Within r2SCAN + SOC, Zn2AlAsO6 (C2/c) is found to have a VB spin splitting of 0.00 meV, a valence-band linear Rashba/Dresselhaus spin-splitting coefficient of 0.00 eV Å, a CB spin splitting of 0.00 meV and a coefficient α of the linear-in-k spin splitting in the conduction band of 0.00 eV Å.
Within r2SCAN + SOC, CsBiSe2 (R-3m) is found to have a VB spin splitting of 0.00 meV, a valence-band linear Rashba/Dresselhaus spin-splitting coefficient of 0.00 eV Å, a CB spin splitting of 0.00 meV and a coefficient α of the linear-in-k spin splitting in the conduction band of 0.00 eV Å.
Within r2SCAN + SOC, Na₂PdSeS (Cmc2₁, #36) is found to have a VB spin splitting of 6 meV, a valence-band linear Rashba/Dresselhaus spin-splitting coefficient of 0.12 eV Å and a CB spin splitting of 33 meV.
Within r2SCAN + SOC, CsPCl6 (R-3m) is found to have a VB spin splitting of 0.00 meV, a valence-band linear Rashba/Dresselhaus spin-splitting coefficient of 0.00 eV Å, a CB spin splitting of 0.00 meV and a coefficient α of the linear-in-k spin splitting in the conduction band of 0.00 eV Å.
C₂₈H₃₀N₄O₁₄S₂ (P-1, #2) was studied in r2SCAN + SOC, where its VB spin splitting equals 0.00 meV, its valence-band linear Rashba/Dresselhaus spin-splitting coefficient equals 0.00 eV Å, its CB spin splitting equals 0.00 meV and its coefficient α of the linear-in-k spin splitting in the conduction band equals 0.00 eV Å.
Within r2SCAN + SOC, double perovskite Sr₂CaTeO₆ is found to have a VB spin splitting of 0.00 meV, a valence-band linear Rashba/Dresselhaus spin-splitting coefficient of 0.00 eV Å, a CB spin splitting of 0.00 meV and a coefficient α of the linear-in-k spin splitting in the conduction band of 0.00 eV Å.
Within r2SCAN + SOC, TlSn₂(PO₄)₃ (R-3c, #167) is found to have a VB spin splitting of 0.00 meV, a valence-band linear Rashba/Dresselhaus spin-splitting coefficient of 0.00 eV Å, a CB spin splitting of 0.00 meV and a coefficient α of the linear-in-k spin splitting in the conduction band of 0.00 eV Å.
LiYSeS (R3m, #160) was studied in r2SCAN + SOC, where its VB spin splitting equals 19 meV and its CB spin splitting equals 0.00 meV.
CuI (P4/nmm) was studied in r2SCAN + SOC, where its VB spin splitting equals 0.00 meV, its valence-band linear Rashba/Dresselhaus spin-splitting coefficient equals 0.00 eV Å, its CB spin splitting equals 0.00 meV and its coefficient α of the linear-in-k spin splitting in the conduction band equals 0.00 eV Å.
Within r2SCAN + SOC, RbAg₂Br₃ (Cmcm, #63) is found to have a VB spin splitting of 0.00 meV, a valence-band linear Rashba/Dresselhaus spin-splitting coefficient of 0.00 eV Å, a CB spin splitting of 0.00 meV and a coefficient α of the linear-in-k spin splitting in the conduction band of 0.00 eV Å.
ZnInCl₃ (P1, #1) was studied in r2SCAN + SOC, where its VB spin splitting equals 1 meV and its CB spin splitting equals 64 meV.
FrBiS₂ (R-3m, #166) was studied in r2SCAN + SOC, where its VB spin splitting equals 0.00 meV, its valence-band linear Rashba/Dresselhaus spin-splitting coefficient equals 0.00 eV Å, its CB spin splitting equals 0.00 meV and its coefficient α of the linear-in-k spin splitting in the conduction band equals 0.00 eV Å.